NiAl (nickel monoaluminide) in Pm-3m, Bi dissolved, rich limits set by the pure elements or spontaneous vacancies, ignoring other compounds
functional: r2SCAN
remark: this method missed its lab check; may not be converged with the cell's size; this route is in doubt
activation energy for Ni-vacancy-mediated diffusion at equilibrium under Ni-rich conditions, referenced to the most stable site: 6.04 eV
equilibrium E_a for Ni-vacancy-assisted diffusion from the ground-state site, Al-rich: 2.87 eV

Ni3Si in Pm-3m, dissolved Ca, rich limits set by the pure elements or spontaneous vacancies, ignoring other compounds
functional: RPBE on r2SCAN geometries
remark: the same calculation in r2SCAN missed its lab check; this route is in doubt
activation energy for Ni-vacancy-mediated diffusion at equilibrium under Ni-rich conditions, referenced to the most stable site: 3.47 eV
equilibrium E_a for Ni-vacancy-assisted diffusion from the ground-state site, Si-rich: 1.43 eV

NiSi2 (nickel disilicide) in Fm-3m, Os dissolved, rich limits set by the pure elements or spontaneous vacancies, ignoring other compounds
functional: RPBE on r2SCAN geometries
remark: the same calculation in r2SCAN missed its lab check
activation energy for Ni-vacancy-mediated diffusion at equilibrium under Ni-rich conditions, referenced to the most stable site: 6.15 eV
equilibrium E_a for Ni-vacancy-assisted diffusion from the ground-state site, Si-rich: 5.21 eV

Ni2Si (dinickel silicide) in Pnma, La dissolved, rich limits set by the pure elements or spontaneous vacancies, ignoring other compounds
functional: PBEsol on r2SCAN geometries
remark: the same calculation in r2SCAN missed its lab check; this route is in doubt
activation energy for Ni-vacancy-mediated diffusion at equilibrium under Ni-rich conditions, referenced to the most stable site: 4.74 eV
equilibrium E_a for Ni-vacancy-assisted diffusion from the ground-state site, Si-rich: 1.17 eV

Ni2Al3 in P-3m1, Ag dissolved, rich limits set by the pure elements or spontaneous vacancies, ignoring other compounds
functional: optB86b-vdW on r2SCAN geometries
remark: the same calculation in r2SCAN missed its lab check; this route is in doubt
activation energy for Ni-vacancy-mediated diffusion at equilibrium under Ni-rich conditions, referenced to the most stable site: 5.55 eV
equilibrium E_a for Al-vacancy-assisted diffusion from the ground-state site, Ni-rich: 2.55 eV
equilibrium E_a for Ni-vacancy-assisted diffusion from the ground-state site, Al-rich: 2.92 eV
activation energy for Al-vacancy-mediated diffusion at equilibrium under Al-rich conditions, referenced to the most stable site: 5.07 eV